Simulation summary

compound, system, theory, result
3-atom Pt cluster on the bare GaN(10-10) surface, lowest heaped or upright form, r²SCAN+rVV10, "shortest Pt-Pt distance in the cluster 2.41 Å; d_min to surface N 2.06 Å; net Bader charge of the cluster -0.23 e; cluster-projected net spin moment, Hirshfeld scheme 1.8 μ_B; energy to detach the cluster from the support with its shape held frozen (positive if bound) 6.85 eV"
Pt_4 on clean W-terminated WC(0001), lowest heaped or upright form, r²SCAN+rVV10, "shortest Pt-Pt distance in the cluster 2.59 Å; d_min to surface W 2.57 Å; net Bader charge of the cluster -2.31 e; cluster-projected net spin moment, Hirshfeld scheme 0.0 μ_B; energy to detach the cluster from the support with its shape held frozen (positive if bound) 15.73 eV"
supported Pt_4 cluster on a single layer of MoS2, lowest flat-lying form, r²SCAN+rVV10, "shortest Pt-Pt distance in the cluster 2.57 Å; d_min to surface S 2.17 Å; net Bader charge of the cluster 0.01 e; cluster-projected net spin moment, Hirshfeld scheme 1.5 μ_B; energy to detach the cluster from the support with its shape held frozen (positive if bound) 4.15 eV"
Pt cluster with 2 atoms on Cu(111), lowest heaped or upright form, r²SCAN+rVV10, "shortest Pt-Pt distance in the cluster 2.35 Å; d_min to surface Cu 2.41 Å; net Bader charge of the cluster -0.50 e; cluster-projected net spin moment, Hirshfeld scheme 1.2 μ_B; energy to detach the cluster from the support with its shape held frozen (positive if bound) 3.58 eV"